Crystal & Space group & System & Functional & Remark & Result \\
\hline
3C-SiC & F-43m & phosphorus in an interstitial position, net charge +5 e & HSE06 & - & on-site force constant of P (softest direction) 20.2 eV/Å²; on-site force constant of P (intermediate direction) 34.7 eV/Å²; on-site force constant of P (stiffest direction) 37.1 eV/Å² \\
Ge & - & phosphorus in an interstitial position, net charge +1 e & HSE06 & from a small supercell, whose images affect the defect strongly & on-site force constant of P (softest direction) 6.2 eV/Å²; on-site force constant of P (intermediate direction) 12.3 eV/Å²; on-site force constant of P (stiffest direction) 15.4 eV/Å² \\
AlSb & - & phosphorus dopant on an aluminum site, zero net charge & PBEsol & its small supercell probably lowers the symmetry; from a small supercell, whose images affect the defect strongly & on-site force constant of P (softest direction) 6.3 eV/Å²; on-site force constant of P (intermediate direction) 6.6 eV/Å²; on-site force constant of P (stiffest direction) 6.6 eV/Å² \\
sapphire (Al2O3) & - & phosphorus dopant on an aluminum site, net charge +2 e & PBEsol & - & on-site force constant of P (softest direction) 33.0 eV/Å²; on-site force constant of P (intermediate direction) 35.6 eV/Å²; on-site force constant of P (stiffest direction) 35.7 eV/Å² \\
cubic BN & - & phosphorus dopant on a nitrogen site, zero net charge & r2SCAN & - & on-site force constant of P (in any direction) 50.2 eV/Å² \\
cubic BAs & F-43m & phosphorus dopant on a boron site, net charge +2 e & r2SCAN & - & on-site force constant of P (in any direction) 17.6 eV/Å² \\
wurtzite BeO & - & phosphorus dopant on an oxygen site, net charge -1 e & r2SCAN & - & on-site force constant of P (softest direction) 29.6 eV/Å²; on-site force constant of P (intermediate direction) 29.8 eV/Å²; on-site force constant of P (stiffest direction) 29.8 eV/Å² \\
MgO & - & phosphorus dopant on an oxygen site, net charge -1 e & PBEsol & - & on-site force constant of P (in any direction) 23.0 eV/Å² \\
GaN & - & phosphorus dopant on a nitrogen site, zero net charge & HSE06 & - & on-site force constant of P (softest direction) 21.9 eV/Å²; on-site force constant of P (intermediate direction) 21.9 eV/Å²; on-site force constant of P (stiffest direction) 22.4 eV/Å² \\
α-Ga2O3 & R-3c & P on Ga's site, neutral & PBEsol & - & on-site force constant of P (softest direction) 20.5 eV/Å²; on-site force constant of P (intermediate direction) 21.5 eV/Å²; on-site force constant of P (stiffest direction) 21.5 eV/Å² \\
wurtzite AlN & P63mc & P on Al's site, charge -2, P relaxed off the site & r2SCAN & - & on-site force constant of P (softest direction) 12.7 eV/Å²; on-site force constant of P (intermediate direction) 13.4 eV/Å²; on-site force constant of P (stiffest direction) 18.2 eV/Å² \\
GaSb & - & phosphorus dopant on an antimony site, zero net charge & HSE06 & - & on-site force constant of P (in any direction) 10.2 eV/Å² \\
zinc-blende GeSi & F-43m & P on Si's site, ordered model, charge +1 & r2SCAN & - & on-site force constant of P (in any direction) 11.6 eV/Å² \\
ZnInGaO4 & R3m & P on In's site, ordered model, charge +2 & PBEsol & its small supercell probably lowers the symmetry & on-site force constant of P (softest direction) 21.1 eV/Å²; on-site force constant of P (intermediate direction) 24.5 eV/Å²; on-site force constant of P (stiffest direction) 24.7 eV/Å² \\
AlAs & - & phosphorus dopant on an aluminum site, zero net charge & r2SCAN & - & on-site force constant of P (in any direction) 7.3 eV/Å² \\
zinc-blende GaAs & F-43m & interstitial P, charge +1 & PBEsol & from a small supercell, whose images affect the defect strongly & on-site force constant of P (softest direction) 6.6 eV/Å²; on-site force constant of P (intermediate direction) 12.1 eV/Å²; on-site force constant of P (stiffest direction) 12.2 eV/Å² \\
beta-Si3N4 & P63/m & P on N's site, 6h N site, neutral, P relaxed off the site & HSE06 & its small supercell probably lowers the symmetry & on-site force constant of P (softest direction) 8.8 eV/Å²; on-site force constant of P (intermediate direction) 26.5 eV/Å²; on-site force constant of P (stiffest direction) 37.2 eV/Å² \\
monoclinic HfO2 & P21/c & P on Hf's site, charge -1, P relaxed off the site & r2SCAN & - & on-site force constant of P (softest direction) 22.4 eV/Å²; on-site force constant of P (intermediate direction) 28.0 eV/Å²; on-site force constant of P (stiffest direction) 31.0 eV/Å² \\